First-principles data

- chromium(II) chloride (CrCl2) [C2/m, monoclinic]: r2SCAN+U+rVV10 exfoliation energy 12.4 meV Å⁻²
- NbTeCl [C2/m, monoclinic]: r2SCAN+D4 exfoliation energy 14.4 meV Å⁻²
- germanium selenide (GeSe) [Pca2_1, orthorhombic]: r2SCAN+D4 exfoliation energy 22.9 meV Å⁻²
- Ta4S [P4/nmm, tetragonal]: r2SCAN+D4 exfoliation energy 31.5 meV Å⁻², exfoliation energy E_exf (dispersion term omitted) 12.8 meV Å⁻²
- GdI2 [P-3m1]: r2SCAN+rVV10 exfoliation energy 13.6 meV Å⁻²
- Nb4Ti2N3Cl5F [P-1, triclinic]: r2SCAN+D4 exfoliation energy 11.8 meV Å⁻²
- manganese(IV) sulfate (Mn(SO4)2) [P-3, trigonal]: r2SCAN+U+rVV10 exfoliation energy 14.7 meV Å⁻²
- Mn3Pb2O8 [R-3m, rhombohedral]: r2SCAN+U+rVV10 exfoliation energy 22.7 meV Å⁻², exfoliation energy E_exf (dispersion term omitted) 5.8 meV Å⁻²
- CuZnGa2AlNH3Se5S [Pmn2_1, orthorhombic]: rev-vdW-DF2 exfoliation energy 22.4 meV Å⁻²
- Ta2Se [P4/nmm]: r2SCAN+D4 exfoliation energy 25.1 meV Å⁻², exfoliation energy E_exf (dispersion term omitted) 9.2 meV Å⁻²
- NiCa2O3Br [P4/nmm, tetragonal]: r2SCAN+rVV10 exfoliation energy 18.1 meV Å⁻²
- Pt2Ba6Se [C2/m, monoclinic]: r2SCAN+rVV10 exfoliation energy 35.5 meV Å⁻², exfoliation energy E_exf (dispersion term omitted) 28.6 meV Å⁻²